At the DFT-PBEsol level, PbZrO3 (Pm-3m) (on the lattice of PbTiO3) shows a hole effective mass (harmonic mean over directions) of 0.380 m_e.
According to DFT-PBEsol, cryolite-type sodium hexafluoroyttrate has a conduction-band effective mass of 0.58 m_e.
At the PBE+D3(BJ) level, SbScSe₂Te (R3m) shows a C33 of 59.98 GPa and a C44 of 28.00 GPa.
According to r2SCAN+D4, Bi₃SbSe₃Te₃ (R3m) has a hole effective mass (harmonic mean over directions) of 0.440 m_e.
Experimentally, unstrained TiO2 (phase not stated) has a band gap of 3.0 eV (bulk). According to DFT-PBE, titanium dioxide (TiO₂) (Pnma) (-4.5% (001) biaxial strain) has a calculated energy gap of 3.05 eV.
According to MACE-MPA-0 (machine-learned potential), CdAlS2Cl (P2/m) has a formation energy from the elements of -0.78 eV atom⁻¹.
At the DFT (LDA) level, Sn3Pb4Si3 (Cm) shows a density of states within about 0.2 eV of the Fermi energy of 0.151 states/eV per atom.
At the PBE+D3(BJ) level, CdSn5O6 (Cm) shows a conduction-band effective mass of 0.44 m_e.